Computed values

compound, symmetry, system, method, strain-induced change in total energy [meV atom⁻¹], mean in-plane stress (negative in compression) [GPa]
ordered Sn₀.₇₅Si₀.₂₅O₂, "Immm, No. 71", +1.5% equibiaxial strain in (001), MACE-MPA-0 (machine-learned potential), 6.981, 6.356